- cubic Ca3MgSe4 [Pm-3m]: WC ΔEf -1.83 eV atom⁻¹
- monoclinic La8SeO3 [Cm]: PBEsol ΔEf -1.55 eV atom⁻¹
- rhombohedral MgS2O6 [R3]: SCAN+rVV10 ΔEf -1.81 eV atom⁻¹
- trigonal NaLi2InP2 [P-3m1]: PET-OMat-S+D3(BJ) (machine-learned potential) ΔEf -0.42 eV atom⁻¹
- tetragonal CaAg2SiS4 [I-42m]: PET-OMAD-S (machine-learned potential) ΔEf -0.83 eV atom⁻¹
- YLiSSe [Cmm2]: PBEsol ΔEf -1.77 eV atom⁻¹
- Ga4NP2As [R3m]: rMS-RPBEl ΔEf -0.17 eV atom⁻¹
- Hg2Cd3S4Se [R3m]: PET-OMat-S (machine-learned potential) ΔEf -0.44 eV atom⁻¹
- monoclinic MgZnSeTe [Cc]: LDA (remark: doubtful: it includes the strain energy of another functional's geometry) ΔEf -0.76 eV atom⁻¹
- Ta2SiC [R-3m]: HSE06 ΔEf -0.44 eV atom⁻¹
- Al5PAsSb3 [Imm2]: r²SCAN+D4 (remark: doubtful: it includes the strain energy of another functional's geometry) ΔEf -0.37 eV atom⁻¹
- trigonal Hg2ZnSSe2 [P3m1]: r²SCAN ΔEf -0.42 eV atom⁻¹
- tetragonal KVBr4Cl2 [I-4m2]: vdW-DF3-opt1 ΔEf -1.29 eV atom⁻¹
- rhombohedral YOH [R-3m]: r²SCAN ΔEf -2.50 eV atom⁻¹
- rhombohedral BiScSeTe2 [R-3m]: r²SCAN+rVV10 ΔEf -0.93 eV atom⁻¹
- Ti3AlN [P4/mbm]: HSE06 (remark: doubtful: it includes the strain energy of another functional's geometry) ΔEf -1.01 eV atom⁻¹
- orthorhombic CaMg2Se3 [Immm]: vdW-DF ΔEf -1.62 eV atom⁻¹
- Pt2AuCu [P4mm]: rev-vdW-DF2 ΔEf -0.04 eV atom⁻¹
- monoclinic Sr4CdHgAs4 [Cm]: AM05 (remark: doubtful: it includes the strain energy of another functional's geometry) ΔEf -0.91 eV atom⁻¹
- SrLi2S2 [P-3m1]: LDA ΔEf -1.80 eV atom⁻¹
- NbCo2B2 [I4/mmm]: RPA@r²SCAN ΔEf -0.46 eV atom⁻¹
- tetragonal Ga2Al3P5 [I-4m2]: HSE06 ΔEf -0.65 eV atom⁻¹
- orthorhombic SrPb4Se2S3 [Immm]: r²SCAN+rVV10+SOC ΔEf -0.95 eV atom⁻¹
- tetragonal LuRuZn2 [I4/mmm]: PBEsol ΔEf -0.31 eV atom⁻¹
- orthorhombic Cs2PdO2 [Cmc21]: MACE-MPA-0 (machine-learned potential) ΔEf -1.00 eV atom⁻¹
- monoclinic KNaCu2TeSe [C2/m]: PBEsol ΔEf -0.56 eV atom⁻¹
- trigonal RbSrBiBr6 [P312]: r²SCAN ΔEf -1.75 eV atom⁻¹
- hexagonal InSnSb [P63mc]: r²SCAN+D3(BJ) ΔEf 0.00 eV atom⁻¹
- monoclinic NbTi3C2 [Pm]: PET-OMat-S (machine-learned potential) ΔEf -0.62 eV atom⁻¹
- hexagonal AgCu2Al [P-6m2]: HSE06 (remark: doubtful: it includes the strain energy of another functional's geometry) ΔEf -0.05 eV atom⁻¹
- cubic NiIr7 [Fm-3m]: HSE06 ΔEf 0.00 eV atom⁻¹
- Ca3Mg2Al [P4/mmm]: PET-MAD-S 1.6 (machine-learned potential) ΔEf -0.12 eV atom⁻¹